crystal & space group & system & method & surface energy [J/m²] \\
\hline
AgIn & P-6m2, No. 187 & (11-20) facet, 7.9 Å film & PET-MAD-S 1.6 (machine-learned potential) & 0.54 \\